Calculated properties

Calculations on a Si atom (in SiH3; bonded to 3 H, and to Si of the surface) of reacted SiH3(NEt2) (split into SiH3 (on Si) and C4H10N (on Si)) on pristine p(2×2)-reconstructed Si(100) with buckled dimers (coverage 0.85 per nm²) with r²SCAN+rVV10 (remark: other products may be lower) yield a bond length Si-H of 1.49 Å, a bond length Si-Si (to the surface) of 2.34 Å and a height above the adsorbate-free surface's top heavy atom of 2.0 Å.
With r²SCAN+rVV10, we obtain for a Si atom (in H2ISi; bonded to 2 H and I, and to O of the surface) of the adsorbed product of the step O-H* + SiH2I2 → O-SiH2I* + HI on low-cristobalite SiO2 (101) facet terminated by single silanols at 4.9/nm² (coverage 0.61 per nm²) (remark: the product may have lower forms) a bond length Si-H of 1.47 Å, a bond length Si-I of 2.47 Å, a bond length Si-O (to the surface) of 1.61 Å and a height above the adsorbate-free surface's top heavy atom of 1.4 Å.